Calculated properties

formula & space group & functional & calculated energy gap [eV] \\
\hline
tetragonal Mg₃₀CdZnO₃₂ & P4/mmm & HSE06 & 5.3 \\